We ran PET-OMat-S (machine-learned potential) on a neutral S interstitial in Sn4S5Se3 in P1 (24-atom cell, from the pure elements) (remark: doubtful: it includes the strain energy of another functional's geometry) and found that its formation enthalpy is 1.75 eV. We ran MACE-MPA-0 (machine-learned potential) on a neutral Si vacancy (next to 1 Ge and 3 Si) in GeSi3 in R3m (28-atom cell, Ge-rich) and found that its formation enthalpy is 2.54 eV. When neutral Ge on the Sn site in ordered Sn₀.₂₅Si₀.₂₅Ge₀.₅ in I4̄2d, No. 122 (biaxially strained by -3% in the (001) plane, supercell of 32 atoms, pure-element chemical potentials) is calculated with revPBE+D3(BJ) (remark: doubtful: it includes the strain energy of another functional's geometry), the formation enthalpy is -0.06 eV. When a neutral W interstitial in NbWS4 in P-6m2 (24-atom cell, from the pure elements) is calculated with PET-MAD-S 1.6 (machine-learned potential) (remark: doubtful: it includes the strain energy of another functional's geometry), the formation enthalpy is -0.14 eV. When neutral Ge on the Si site in CGeSi₂ in P4̄m2, No. 115 (32-atom supercell, -1% in-plane biaxial strain, (001)-oriented in the ordered crystal's frame, pure-element reservoirs) is calculated with LDA, the formation enthalpy is 0.49 eV. We ran PBE on a neutral Mg interstitial in MgS in P6₃mc, No. 186 (64-atom supercell, S-rich conditions) (remark: doubtful: it includes the strain energy of another functional's geometry) and found that its formation enthalpy is 6.65 eV. When a neutral Nb monovacancy in NbO₄V in P2₁/c, No. 14 (36-atom cell, chemical potentials of the pure elements) is calculated with r2SCAN (remark: doubtful: it includes the strain energy of another functional's geometry), the formation enthalpy is 5.68 eV. When a neutral Al monovacancy in AlAsGaSb in P3m1, No. 156 (36-atom supercell, -2% in-plane biaxial strain, (0001)-oriented in the ordered crystal's frame, pure-element reservoirs) is calculated with MACE-MPA-0 (machine-learned potential), the formation enthalpy is 1.74 eV.